First-principles data

r2SCAN shifted to the HSE06 gap gives Ag9Si2O8(NO3) [P1] a refractive index at 589 nm (at 24° from c) of 2.25, a refractive index at 589 nm (at 11° from b) of 2.29 and a refractive index at 589 nm (at 31° from a) of 2.36.
r2SCAN shifted to the HSE06 gap gives strontium metaphosphate [P-1] a refractive index at 589 nm (at 55° from b) of 1.56, a refractive index at 589 nm (at 37° from c) of 1.58 and a refractive index at 589 nm (at 22° from a) of 1.59.
r2SCAN shifted to the HSE06 gap gives cuspidine-type Gd4Ga2O9 a refractive index at 589 nm (at 35° from a) of 1.92, a refractive index at 589 nm (at 53° from c) of 1.93 and a refractive index at 589 nm (along b) of 1.94.
r2SCAN+rVV10 shifted to the HSE06 gap predicts that C4H16Cl2CuN4O8 [P-1] has a refractive index at 589 nm (at 55° from b) of 1.57, a refractive index at 589 nm (at 33° from a) of 1.58 and a refractive index at 589 nm (at 51° from c) of 1.60.
r2SCAN shifted to the HSE06 gap+SOC gives Ra3Bi2O6 [I4/mmm] a refractive index at 589 nm (across c) of 2.68 and a refractive index at 589 nm (along c) of 2.38.
r2SCAN+rVV10 shifted to the HSE06 gap gives Sc3SBr4Cl3 [P3m1] a refractive index at 589 nm (across c) of 2.12 and a refractive index at 589 nm (along c) of 2.01.
r2SCAN+U shifted to the HSE06 gap predicts that PbMn2SnO6 [R3] has a refractive index at 589 nm (across c) of 3.36 and a refractive index at 589 nm (along c) of 3.17.
r2SCAN+U+rVV10 shifted to the HSE06 gap predicts that Cs2WCl4F2 [C2/m] has a refractive index at 589 nm (at 50° from a) of 1.74, a refractive index at 589 nm (at 40° from c) of 1.87 and a refractive index at 589 nm (at 10° from b) of 1.89.